DFT results

Task: estimate the r2SCAN result for tetragonal MnAl2 (space group #139).
Answer: Young's modulus 147 GPa

Task: estimate the HSE06 result for CaAl2Si2-type BaMg2As2 (space group P-3m1).
Answer: Young's modulus 86.4 GPa, shear modulus 36 GPa, bulk modulus 48 GPa and universal index of elastic anisotropy 0.15